Within transition-state theory on HSE06-D3(BJ)//r²SCAN+rVV10 with a ωB97M-V cluster correction, the etch step (*O)3SiF + H2O(g) → (*O)2SiF(OH) + *OH (H2O breaking the Si-O back bond; biaxially strained by +4%) on α-cristobalite SiO2(101) with 4.9 single silanols per nm² (1.76 nm² cell) (remark: r2SCAN+rVV10 missed its lab check on barriers; a higher saddle may lie on the way; the reference surface relaxed to a lower form) is found to have a log10 of the elementary-step rate per free surface site in s⁻¹ from the gas at p = 1 Torr and T = 25 °C of -14.5, a log10 of the elementary-step rate per free surface site in s⁻¹ from the gas at p = 1 Torr and T = 250 °C of -7.4, a log10 of the elementary-step rate per free surface site in s⁻¹ from the gas at p = 1 Torr and T = 600 °C of -3.5, a log10 of the forward rate constant (s⁻¹) at 25 °C, starting from the adsorbed reactant of -14.3, a log10 of the forward rate constant (s⁻¹) at 250 °C, starting from the adsorbed reactant of -2.8 and a log10 of the forward rate constant (s⁻¹) at 600 °C, starting from the adsorbed reactant of 3.3.